Calculated properties

Formula	System	Functional	Remark	Energy change on moving Ga from the film's middle to the site, negative if favorable [eV per Ga]
free-standing (-111) slab of monoclinic (P21/c) ZrO2 with 6 cation layers	clean surfaces, 2 Ga substituting for Zr and 1 O vacancy per 44 Å² cell, dopants in the subsurface (second) cation layer	r2SCAN on r2SCAN+rVV10 geometries	the same calculation in r2SCAN+rVV10 missed its lab check	-0.255
free-standing (-111) slab of monoclinic (P21/c) Hf0.5Zr0.5O2 with 6 cation layers	alternating Hf and Zr planes, bare slab, 2 Ga replacing Hf plus 1 O vacancy per 44 Å² in-plane cell, dopants one cation layer below the surface	one-shot HSE06 on r2SCAN+rVV10 orbitals and geometries	the same calculation in r2SCAN+rVV10 missed its lab check; includes a move of the O vacancy to the surface	-0.238